Computed values

formula & space group & system & functional & remark & result \\
\hline
intermetallic FeIr2Ga & Fm-3m & under 6 GPa & PBEsol & - & electronic DOS in a window of about ±0.2 eV centered on the Fermi energy 0.724 states/eV per atom; average v_F 2.451 10⁵ m/s; electron spin polarization in an energy window around E_F -68.26 %; shear modulus (VRH average) 92.96 GPa; VRH-averaged elastic modulus E 251.6 GPa; c11 352.1 GPa \\
iridium rhodium silicide IrRhSi2 & P2_1/m & - & optB88-vdW & doubtful: the average over energy may be far from the value at the Fermi level itself, and can even change the other way & electronic DOS in a window of about ±0.2 eV centered on the Fermi energy 0.345 states/eV per atom \\
MnP-type PdSi & Pnma & at 4.5 GPa & HSE06 & - & electronic DOS in a window of about ±0.2 eV centered on the Fermi energy 0.188 states/eV per atom \\
Pb2TeSe6 & P-31m & - & BEEF-vdW & - & electronic DOS in a window of about ±0.2 eV centered on the Fermi energy 0.691 states/eV per atom \\
intermetallic TaMo8 & I4/mmm & - & PBEsol & - & electronic DOS in a window of about ±0.2 eV centered on the Fermi energy 0.559 states/eV per atom \\
intermetallic Ta2Ru & C2/m & uniaxial strain ε = +2.4% along [100] & r²SCAN+SOC & - & electronic DOS in a window of about ±0.2 eV centered on the Fermi energy 0.626 states/eV per atom \\
cubic perovskite BaNbO3 & - & under 6 GPa & vdW-DF3-opt2 & - & electronic DOS in a window of about ±0.2 eV centered on the Fermi energy 0.244 states/eV per atom \\
molybdenum platinum sulfide MoPt2S6 & C2/m & - & r²SCAN+rVV10 & - & electronic DOS in a window of about ±0.2 eV centered on the Fermi energy 0.152 states/eV per atom; electron spin polarization in an energy window around E_F 86.94 %; maximum local spin moment 1.668 μ_B \\
TiFe2Al & P4/mmm & - & r2SCAN & - & electronic DOS in a window of about ±0.2 eV centered on the Fermi energy 0.934 states/eV per atom; average v_F 1.960 10⁵ m/s; electron spin polarization in an energy window around E_F -75.72 %; maximum local spin moment 0.528 μ_B \\
scandium iron aluminum germanide Sc2FeAl4Ge2 & I4/mmm & - & vdW-DF2 & - & electronic DOS in a window of about ±0.2 eV centered on the Fermi energy 0.438 states/eV per atom \\
Zr4AlN5 & R-3m & on the lattice of Zr4CrN5 & PBEsol & - & electronic DOS in a window of about ±0.2 eV centered on the Fermi energy 0.224 states/eV per atom \\
aluminum silver fluoride AlAgF6 & R-3 & uniaxially strained by -3% along [0001], zero transverse strain & AM05 & doubtful: the average over energy may be far from the value at the Fermi level itself, and can even change the other way & electronic DOS in a window of about ±0.2 eV centered on the Fermi energy 1.328 states/eV per atom \\
tungsten diselenide & P-3m1 & under 8 GPa & r2SCAN & - & electronic DOS in a window of about ±0.2 eV centered on the Fermi energy 0.382 states/eV per atom; average v_F 4.695 10⁵ m/s \\
calcium nickel oxide CaNiO & P4_2/mmc & cell parameters taken from CaNiN & r2SCAN & doubtful: the average over energy may be far from the value at the Fermi level itself, and can even change the other way & electronic DOS in a window of about ±0.2 eV centered on the Fermi energy 0.327 states/eV per atom \\
intermetallic RhGa2Al6 & P-62m & - & mBEEF & - & electronic DOS in a window of about ±0.2 eV centered on the Fermi energy 0.276 states/eV per atom \\
lanthanum sulfide La3S4 & Cmmm & - & HSE06 & - & electronic DOS in a window of about ±0.2 eV centered on the Fermi energy 0.242 states/eV per atom \\